First-principles data

DFT (r2SCAN) run on H/fcc Cu(100) (ordered, one H atom per 1×1 cell), p(1×1) cell (remark: the layer's order was imposed) finished: avg. Cu-H bond length, deposit–substrate = 1.85 Å